When a neutral W vacancy in La2W2O9 in P-1 is calculated with r2SCAN, the M_tot(with vacancy) − M_tot(pristine) is 0.00 μB.
We ran r2SCAN on a neutral Fe monovacancy in Ir3FeCe2 in R-3m and found that its M_tot(with vacancy) − M_tot(pristine) is -3.27 μB.
When a neutral Ca monovacancy in Au3CaLi2 in P63/mmc is calculated with r2SCAN, the M_tot(with vacancy) − M_tot(pristine) is 0.00 μB.
When a neutral Mg monovacancy in Zn2AuMg in Cmcm is calculated with r2SCAN, the M_tot(with vacancy) − M_tot(pristine) is 0.00 μB.
When a neutral N vacancy in Sc4TaN5 in I4/m is calculated with r2SCAN, the M_tot(with vacancy) − M_tot(pristine) is 0.00 μB.
We ran r2SCAN+U on a neutral O monovacancy in Mo2MgO4 in Fd-3m and found that its M_tot(with vacancy) − M_tot(pristine) is 0.00 μB.
When a neutral O monovacancy in Cu3Sr2O5 in Cmmm is calculated with r2SCAN, the M_tot(with vacancy) − M_tot(pristine) is 0.03 μB.
When a neutral In monovacancy in InTe-II is calculated with r2SCAN+rVV10, the M_tot(with vacancy) − M_tot(pristine) is 0.00 μB.